r2SCAN gives orthorhombic KCdF3 [Pnma] an electrons per atom (filled shells, K 3p) of 6.0, a band centre from the valence band top (filled shells, K 3p) of -10.43 eV, an electrons per atom (filled shells, Cd 4d) of 9.9, a band centre from the valence band top (filled shells, Cd 4d) of -5.10 eV, an electrons per atom (filled shells, F 2p) of 5.8 and a band centre from the valence band top (filled shells, F 2p) of -1.87 eV.